| Compound | Symmetry | System | Theory | Remark | Ionization potential [eV] |
|---|---|---|---|---|---|
| As1 Cd4 I1 Se2 | I4̄2m, #121 | (100) face, 6.2 Å film | HSE06 | - | 5.86 |
| Mg2 O3 Zn1 | Cmmm, #65 | (010) face, 19.1 Å film | HSE06 | - | 5.24 |
| Ag1 Nb1 Se3 | Cmcm, #63 | (100) face, 3.5 Å film | HISS | doubtful: this k-mesh is coarse for a metal | 6.65 |
| Hf1 Se2 Te4 Zr2 | Cm, #8 | 2D sheet, 1 layer | r2SCAN+D3(BJ) | - | 4.92 |
| Al2 In1 P1 Sb2 | P3m1, #156 | (112̄0) face, 8.5 Å film | r2SCAN+SOC | - | 5.09 |
| Bi1 Ca1 I1 O2 | I4mm, #107 | (100) face, 4.0 Å film | TASK | - | 5.69 |
| K1 Se3 Tl1 | Cmc2₁, #36 | (110) face, 18.0 Å film | r2SCAN | - | 4.86 |
| Fr1 O2 Y1 | P6₃/mmc, #194 | (112̄0) face, 5.3 Å film | HISS | - | 3.88 |
| Li2TiO3 | C2/c | (010) surface, 12.8 Å film | HSEsol | - | 7.41 |
| Ca1 Cu1 Sb1 | P6₃/mmc, #194 | (112̄0) face, 4.4 Å film | HSE06 | doubtful: this k-mesh is coarse for a metal | 4.44 |
| K2NiF4-type Ca₂SiO₄ | - | (100) face, 7.1 Å film | PBEsol+D3(BJ) | - | 4.08 |
| Bi1 Sb5 Se6 Te3 | Cm, #8 | 2D sheet, 1 layer | HSE06+D3(BJ) | - | 5.79 |
| Cd1 Mg2 Se5 Zn2 | R3m, #160 | (112̄0) face, 8.2 Å film | HSE06 | - | 6.45 |
| O6 Sr1 Ta2 | - | (010)-cut slab, about 8 Å thick (on the ordered crystal's own axes), with V for the outermost Ta | HSE06 | - | 7.57 |
| MoSi2O6 | C2/c | (001) surface, 9.7 Å film | vdW-DF-cx | - | 6.97 |
| CuC₄N₂H₄Cl₂ | - | Hg on the Cu site in a sheet, 1 in 4 | r2SCAN | - | 5.95 |
| Be1 C1 N2 | I4̄m2, #119 | (100) face, 5.9 Å film | MGGAC | - | 6.51 |
| Nb1 O4 Rh1 | - | (001)-cut slab, about 13 Å thick (on the ordered crystal's own axes) | HSE06 | - | 6.92 |
| Rb3LuF6 | C2/m | (010) surface, 6.6 Å film | HISS | - | 9.05 |
| Ca2MgSbBi | Cmc21 | (100) surface, 9.4 Å film | optB88-vdW | - | 3.66 |
| Br2 Pb3 S2 | - | (001)-cut slab, about 8 Å thick (on the ordered crystal's own axes), with Cl for the outermost Br | MS-B86bl | - | 5.35 |
| monoclinic ScOF | - | (010) face, 5.1 Å film | LDA | - | 4.19 |
| Ba2 Mg1 P2 | Cmc2₁, #36 | (100) face, 4.4 Å film | HISS | - | 2.81 |
| O5 Sr2 Zn3 | - | (010)-cut slab, about 8 Å thick (on the ordered crystal's own axes), with Cd for the outermost Zn | sX-LDA | - | 5.31 |
| As4 Ga1 In4 Sb1 | I4̄m2, #119 | (100) face, 8.6 Å film | sX-LDA | - | 5.07 |
| Mo1 Se6 V1 W1 | Cm, #8 | 2D sheet, 2 layers | r2SCAN | - | 5.29 |
| MgZnTe2 | Pnma | (100) surface, 11.2 Å film | HSE06 | - | 6.02 |
| H1 La1 S2 | P2₁/m, #11 | (100) face, 15.6 Å film | optB88-vdW | - | 5.64 |
| Ba5 S1 Se4 | Immm, #71 | (100) face, 6.9 Å film | r2SCAN | - | 3.65 |
| O1 S1 Zn2 | I4̄2d, #122 | (110) face, 7.0 Å film | r2SCAN | - | 6.19 |
| Ba2 Bi2 S5 | C2/m, #12 | (110) face, 9.7 Å film | r2SCAN+SOC | - | 3.94 |
| Na2 O6 Te1 Ti1 | R3̄, #148 | (112̄0) face, 5.4 Å film | LDA | - | 6.23 |